Compound & Symmetry & Case & Theory & Remark & Result \\
\hline
ZrMoN$_{2}$ & P$\bar{3}$m1, no. 164 & - & DFT (LDA) & - & volume 10.6 Å³ per atom \\
litharge (PbO) & - & - & r2SCAN+rVV10 & - & hole mass (harmonic mean over directions) 2.748 m_e \\
InGaAs$_{2}$ & P1, no. 1 & - & PBEsol+D3(BJ) & doubtful: it includes the strain energy of another functional's geometry & energy relative to the C2 order 0.402 meV/atom \\
ZrSiC2 & P63mc & -2% biaxial strain in the (10-10) plane & HSE06@PBE & doubtful: the k-points may have missed a band edge, or a crossing of bands & calculated band gap 1.45 eV \\
PbTiO$_{2}$Se & P4/mmm, no. 123 & - & MACE-MPA-0+D3(BJ) (machine-learned potential) & - & elastic constant C44 24.33 GPa; Poisson's ratio (Hill average) 0.284; longitudinal speed of sound in a polycrystal 4.914 km/s; transverse speed of sound in a polycrystal 2.699 km/s; elastic Debye temperature 354.2 K \\
Cd$_{2}$SSe & P4/mmm, no. 123 & space group Pmm2 prior to optimization & DFT-PBEsol & doubtful & density of states within about 0.2 eV of the Fermi level 0.128 states/eV per atom \\
Ir$_{2}$Cl$_{3}$Br$_{3}$ & Pm, no. 6 & - & PBE+D3(BJ) & - & mean distance from the Ir site to its 6 nearest neighbours 2.435 Å \\
WSb$_{2}$ & Fdd2, no. 43 & - & DFT-PBE & - & volume 23.6 Å³ per atom \\